MS2 run on Zr-Ru-Ag compound ZrRuAg2 in I4/mmm finished: DOS near EF (about ±0.2 eV) = 0.420 states/eV per atom, average electron speed at the Fermi level = 3.407 10⁵ m/s
PET-OMAD-S (machine-learned potential) run on Ti-Mo-Al compound Ti2MoAl5 in I4/mmm finished: bulk modulus K = 129 GPa
HSE06 run on Ga2S2Te in I4_1md, +3% axial strain in the [100] direction finished: calculated Eg (direct) = 2.973 eV
optPBE-vdW run on ordered GaTeBr0.5I0.5 in Cm finished: wavenumber of the lowest-lying optical phonon at the Brillouin zone centre (negative if imaginary) = 30.85 1/cm
vdW-DF3-opt2 run on scandium gold nickel boride ScAu2NiB in P4/mmm finished: DOS near EF (about ±0.2 eV) = 0.589 states/eV per atom
HSE06 run on Ga3Al2N4Sb in R3m finished: E_form = -0.70 eV per atom
PET-OMat-S+D3(BJ) (machine-learned potential) run on InGa4P5 in I-4m2, on the lattice of InGa4As5 finished: wavenumber of the lowest-lying optical phonon at the Brillouin zone centre (negative if imaginary) = 63.08 1/cm
PBEsol run on Sr-Ca-Ga compound SrCa2Ga3 in P4/mmm finished: wavenumber of the lowest-lying optical phonon at the Brillouin zone centre (negative if imaginary) = 75.73 1/cm
r2SCAN+rVV10 run on ZrReS2Te2 in P3m1 (remark: without LO-TO splitting) finished: ω_max(Γ) = 357 1/cm
MS2 run on barium magnesium silicide BaMg2Si2 in I4/mmm finished: calculated energy band gap = 0.00 eV
MACE-MPA-0 (machine-learned potential) run on titanium selenide Ti3Se in Cmcm finished: volume = 16.4 Å^3/atom
r2SCAN-L run on Zr3PtPd2Al3 in P-62m (remark: doubtful: it includes the strain energy of another functional's geometry) finished: E_form = -0.82 eV per atom
r2SCAN+D3(BJ) run on RbNa2AgSO in Pmn2_1 (remark: doubtful) finished: mh* (harmonic average over directions) = 2.282 m_e
r2SCAN run on rubidium magnesium silver telluride RbMgAgTe2 in I-4m2, +1% strain along [001], no Poisson relaxation (remark: doubtful: two programs disagree under PBEsol) finished: Δn (ne − no) = -0.159
r2SCAN run on La2HfZrGe2 in Immm finished: wavenumber of the lowest-lying optical phonon at the Brillouin zone centre (negative if imaginary) = 71.03 1/cm
HSE06 run on Mg2AsN3 in Cmc2_1, in the unit cell of Mg2SbN3 finished: calculated Eg (direct) = 3.380 eV
PBEsol run on trigonal silver dicyanamide, +6.75% shear deformation between [0001] and [11-20] finished: average high-frequency dielectric constant = 4.025, zero-frequency electronic refractive index (directional average) = 2.006
PBEsol run on rubidium silver antimonide Rb3Ag3Sb2 in R-3m, in the unit cell of Cs3Ag3Sb2 (remark: without LO-TO splitting) finished: ω_max(Γ) = 193 1/cm
r2SCAN+rVV10 run on ordered Ta0.5Nb0.5 in Fd-3m finished: volume = 17.9 Å^3/atom
PBEsol run on BaAl2O4 (barium aluminate) in P6_322, +1.8% shear deformation between [1-100] and [0001] finished: total energy per atom referenced to zero strain = 0.048 meV atom⁻¹, σ_shear = 0.164 GPa
PBEsol run on ordered In0.4Al0.6As0.6P0.4 in Imm2 finished: volume = 23.8 Å^3/atom
HSE12+SOC run on Ta-Cr compound Ta5Cr in P4/mmm finished: volume = 17.1 Å^3/atom
LDA run on ordered ZrS0.5SeTe0.5 in Cm, -0.5% axial strain in the [010] direction finished: DOS near EF (about ±0.2 eV) = 0.117 states/eV per atom
r2SCAN run on RhPt2 in Immm (remark: without LO-TO splitting) finished: ω_max(Γ) = 182 1/cm
PBEsol run on Cu2Ge3O8 in C2/m (remark: not the ground state) finished: bulk modulus K = 151 GPa
PBEsol run on niobium copper carbide Nb2CuC in R-3m, in the unit cell of Nb2AuC (remark: without LO-TO splitting) finished: ω_max(Γ) = 631 1/cm
r2SCAN run on Na2CuSiS2Se2 in Fmm2 finished: calculated energy band gap = 0.00 eV
LDA (VWN)+SOC run on Ti-Pt-Pd compound TiPt6Pd in P4/mmm, biaxial ε∥ = -2%, (001) plane finished: DOS near EF (about ±0.2 eV) = 0.947 states/eV per atom
PBEsol run on Ru-Sn compound RuSn2 in I4/mcm, biaxial ε∥ = +0.8%, (100) plane finished: wavenumber of the lowest-lying optical phonon at the Brillouin zone centre (negative if imaginary) = 77.03 1/cm
PET-MAD-S 1.6 (machine-learned potential) run on copper lead arsenide CuPb2As3 in Cc, biaxial ε∥ = -1.5%, (010) plane finished: wavenumber of the lowest-lying optical phonon at the Brillouin zone centre (negative if imaginary) = 35.98 1/cm
r2SCAN run on BaCd4La in F-43m, on the lattice of BaMg4La finished: calculated energy band gap = 0.00 eV
optPBE-vdW run on YLu3Sb2Te2 in Cm (remark: doubtful: it includes the strain energy of another functional's geometry) finished: E_form = -1.14 eV per atom